Formula & Symmetry & Case & Method & Remark & Result \\
\hline
orthorhombic SnGe & Pmma, orthorhombic & - & DFT-r2SCAN & doubtful & density of states within about 0.2 eV of the Fermi level 0.071 states/eV per atom \\
MgSn & - & (100) film, about 11 Å thick (on the ordered crystal's own axes) & DFT (LDA) & - & density of states within about 0.2 eV of the Fermi level 0.441 states/eV per atom \\
γ-AlTi (101) & - & t$_{film}$ = 9.2 Å & DFT-PBEsol & - & density of states within about 0.2 eV of the Fermi level 1.256 states/eV per atom \\
tetragonal Ni$_2$B (100) & I4/mcm, tetragonal & t$_{film}$ = 9.8 Å & DFT-r2SCAN & - & density of states within about 0.2 eV of the Fermi level 0.679 states/eV per atom \\
MnFeSe2 & P-3m1 & (11-20) surface, 3.8 Å film & DFT-PBE & - & density of states within about 0.2 eV of the Fermi level 1.105 states/eV per atom; spin polarisation near the Fermi level 1.68 %; largest spin moment on one atom 4.079 μB \\
rhombohedral ReW$_4$ (0001) & R$\bar{3}$m, rhombohedral & t$_{film}$ = 9.1 Å & DFT (LDA) & - & density of states within about 0.2 eV of the Fermi level 0.627 states/eV per atom \\
Ru3Ir & Imm2 & (100) surface, 6.7 Å film & DFT-PBE & - & density of states within about 0.2 eV of the Fermi level 1.292 states/eV per atom \\
cubic InPd$_3$ (111) & Pm$\bar{3}$m, cubic & t$_{film}$ = 9.1 Å & DFT-r2SCAN & - & density of states within about 0.2 eV of the Fermi level 0.709 states/eV per atom \\